DFT results

## YNi₄P₂ (P4₂/mnm)
DFT-r2SCAN results
ρ: 7.19 g/cm3
energy relative to the most stable decomposition products: 9 meV atom⁻¹
cohesive energy: 5.07 eV per atom
total DOS at the Fermi energy: 0.72 per eV per atom